- IrBO3 (No. 167): r2SCAN meta-GGA formation energy -1.62 eV atom⁻¹
- Fe2IrB3 (R32): DFT (PBEsol) average DOS within approximately ±0.2 eV of the Fermi level 0.522 states/eV per atom, Hill-averaged shear modulus GH 153.5 GPa, Hill-averaged Young's modulus 396.5 GPa, elastic constant C11 446.1 GPa, elastic constant C12 239.2 GPa, elastic constant C13 209.1 GPa
- C4H8N10O8 (No. 2): DFT-LDA (remark: doubtful) me* 4.52 m_0
- NiAg5In4 (No. 12), biaxially strained by -1.2% in the (001) plane: DFT (PBEsol) V/N 19.7 Å³/atom